Simulation summary

| formula | space group | system | functional | volumetric change [%] |
|---|---|---|---|---|
| Zr3S2Se4 | R3, No. 146 | at 0.5 GPa | r²SCAN+D3(BJ) | -1.639 |
| LaMgNi2Ga2 | P-3m1, No. 164 | at 6 GPa | r²SCAN | -5.819 |
| ScAgCr2O8 | I-4m2, No. 119 | at 5 GPa | HSE | -4.459 |
| LaAg2Al2 | I4/mmm, No. 139 | at 3 GPa | r²SCAN | -3.403 |
| Ca4PbTe5 | I4/mmm, No. 139 | at 0.5 GPa | r²SCAN | -1.197 |
| beta-molybdenum diboride | R-3m, No. 166 | at 5 GPa | r²SCAN | -1.553 |
| Ba2IrCu | R3m, No. 160 | at 2 GPa | r²SCAN | -8.165 |
| PbMg4SeTe4 | I4/mmm, No. 139 | at 2 GPa | r²SCAN | -3.626 |
| 8H-SiC | P63mc | at 4 GPa | r²SCAN | -1.686 |
| Ag2InGaTe4 | I-4, No. 82 | at 8 GPa | HSE | -12.67 |
| WPd3 | I4/mmm, No. 139 | at 2.5 GPa | r²SCAN | -0.975 |
| TiMoSi2C4 | P3m1 | at 12 GPa | r²SCAN | -5.140 |
| tellurium dioxide (TeO2) | Fdd2, No. 43 | at 10 GPa | HSE | -17.62 |
| In2GaN3 | P-3m1, No. 164 | at 5 GPa | r²SCAN | -2.332 |
| ordered Sn0.4Si0.2Ge0.4 | R3m, No. 160 | at 8 GPa | r²SCAN | -10.39 |
| WSTe | R3m, No. 160 | at 3 GPa | r²SCAN+D3(BJ) | -5.090 |